formula & symmetry & system & method & remark & result \\
\hline
TeO$_{2}$ (amorphous) & - & reaction Te-O + NH3 → Te-NH2 + H-O of one molecule with one Te-O bond, product of attack on Te with 4 O ligands, at one bond of length 1.95 Å selected for a low TS, leaving O attached to 2 Te at 134° relative to the bond & r²SCAN+rVV10 & a learned potential made the glass; other bonds change too & partial charge of the attacked tellurium from Bader analysis 2.26 e; net Bader charge on the departing O -1.24 e; AIM charge on the nitrogen atom from the reactant molecule -1.27 e; net Bader charge on the transferring H 0.64 e \\
amorphous gallium zinc oxide with an atomic Ga:Zn ratio of 2:1 & - & O atom (bonded to 3 Ga; 2.47 Å from the defect) at interstitial H (charge -1; as a hydroxyl; nearest metals Ga at 2.4 Å, Zn at 2.5 Å, Zn at 3.1 Å, Ga at 3.1 Å and Zn at 3.2 Å) & DFT (r2SCAN) & such values missed their lab check; a learned potential made the glass; it may ionize in a larger cell; metals trap two of the electrons & NQCC C_Q for ¹⁷O 5.85 MHz; quadrupolar asymmetry 0.43 \\
interstitial C defect in the near-interface region of an Al$_{2}$O$_{3}$/4H-SiC(0001) stack & - & interface 2, 4H-SiC(000$\bar{1}$) (C face) against a-Al$_{2}$O$_{3}$, site 0.5 Å into the Al$_{2}$O$_{3}$, nearest neighbours 1 C + 3 Si for charge +2 and 2 Al + 1 C + 1 Si for charge -4 & hybrid DFT (HSE06) & one site in one model; the glass itself may hold the carrier; includes a wider rearrangement of the stack; involves a charge that breaks a bond of the interface's own; not converged with the cell's size; this method missed its lab check & -2/-3 CTL referenced to the 4H-SiC VBM 2.87 eV; thermodynamic charge-transition level ε(-2/-3) below the conduction-band minimum of 4H-SiC 0.26 eV; -2/-3 trap level above the valence band edge of amorphous Al$_{2}$O$_{3}$ 5.28 eV; (-2/-3) charge transition level below the CBM of amorphous Al$_{2}$O$_{3}$ 0.16 eV \\
Ti substitution for Hf at the (110) twin boundary in m-HfO$_{2}$ & - & charge 0, GB area of 1.15 nm² per solute atom & DFT (PBEsol) & not checked against measurements; the cut leaves faces that lie above the crystal's plain ones & change in ideal work of separation per segregant atom, Rice-Wang thermodynamic model, segregant remaining at its as-fractured site (negative if embrittling) -0.30 eV \\
rutile GeO2 & P42/mnm & Ni on Ge's site, charge -2, spin 1, about D2h symmetry, nucleus: O with 2 Ge at 1.80 Å and 1 Ni at 2.00 Å, 2.0 Å from the atom with the most spin, mean of 2 alike & hybrid DFT (HSE06) & - & oxygen-17 hyperfine interaction tensor eigenvalue closest to zero -30.8 MHz; ¹⁷O principal hyperfine coupling constant (middle by magnitude) -31.0 MHz; ¹⁷O A-tensor eigenvalue of largest magnitude -41.2 MHz; core spin-polarisation contribution to A$_{iso}$(¹⁷O) 1.49 MHz \\
amorphous InGaZnO_x (In/Ga/Zn molar ratio 1/3/6) & - & O atom (bonded to 2 Ga and 1 Zn at 1.86 to 1.96 Å), no defects, quench #8 & DFT (r2SCAN) & such values missed their lab check; a learned potential made the glass & NQCC C_Q for ¹⁷O 5.35 MHz; quadrupolar asymmetry 0.41 \\
wurtzite GaN & No. 186 & chromium replacing gallium, charge -1, spin 2, about C3v symmetry, nucleus: Ga with 4 N at 1.92 to 1.97 Å, 3.17 Å from the atom with the most spin, mean of 3 alike & hybrid DFT (HSE06) & - & C$_{Q}$(⁶⁹Ga) -10.6 MHz; η$_{EFG}$ 0.50; site spin magnetisation (Voronoi-cell integration) 0.010 electrons; net s-electron spin within the atom's projector augmented-wave sphere 0.004 electrons; site-projected net spin of p character (PAW sphere) 0.005 electrons; d-projected spin magnetization within the atom's PAW sphere 0.001 electrons \\
the reaction SiH3CH3* → CH3* + SiH3* on Si-terminated tetragonal MoSi2(112) precovered with 4.0 N(CH3)2 per nm² & - & 1.24 nm² cell & r²SCAN+rVV10//rev-vdW-DF2 & the same calculation in rev-vdW-DF2 missed its lab check on clean surfaces' barriers; an adsorbed state may be short-lived; the barrier may be too low, as DFT didn't follow the whole path & activation energy of the reverse reaction from the separately adsorbed products 2.25 eV \\
amorphous InGaZnO_x (In/Ga/Zn molar ratio 3/2/1) & - & O atom (of a hydroxyl; neighbours Ga at 2.04 Å (which has 5 O), In at 2.22 Å (6 O), In at 2.41 Å (6 O); H at 0.972 Å; 0.97 Å from the defect) at interstitial H (charge +1; as a hydroxyl; nearest metals Ga at 2.5 Å, In at 2.6 Å, In at 2.8 Å, In at 3.1 Å and In at 3.3 Å) & LAK on r²SCAN geometries & such values missed their lab check; a learned potential made the glass & NQCC C_Q for ¹⁷O -6.95 MHz; quadrupolar asymmetry 0.47 \\
Si–Ge oxidation reaction between HO$_{2}$⁻ and the Si(GeH$_{3}$)(OH)F–GeH$_{3}$ molecular cluster model of SiGe in aqueous solution & - & explicit solvation by 3 extra H2O, etchant conc. 1 M, nonconcerted oxidation, alternate mechanism to the lowest found & PBE0-D3(BJ)/SMD//B3LYP-D4 & this method missed its lab check; rough, as a constrained structure stands in for a saddle; ωB97M-V's barriers for Ge and SiGe are far above those from measured etch rates & largest free energy barrier at 25 °C measured from the reactants or any preceding minimum 45.3 kJ/mol \\
amorphous Ga-Zn oxide (Ga:Zn = 1:1) & - & O atom (bonded to 2 Ga and 2 Zn; 2.36 Å from the defect) at an O vacancy (charge +2; the missing O was bonded to 1 Ga and 2 Zn; nearest metals Zn at 1.9 Å, Ga at 2.4 Å, Zn at 2.4 Å, Ga at 2.7 Å and Zn at 2.8 Å) & LAK on r²SCAN geometries & such values missed their lab check; a learned potential made the glass & NQCC C_Q for ¹⁷O -2.72 MHz \\
the reaction Si2H6* → SiH3SiH2* + H* on Mo(110) precovered with 7.1 F per nm² & - & 1.12 nm² cell & optB88-vdW//rev-vdW-DF2 & the same calculation in rev-vdW-DF2 missed its lab check on clean surfaces' barriers; the layer rearranges into a higher form than its reference, and a lower one may exist; an adsorbate has partly split & activation energy of the reverse reaction from the separately adsorbed products 0.22 eV \\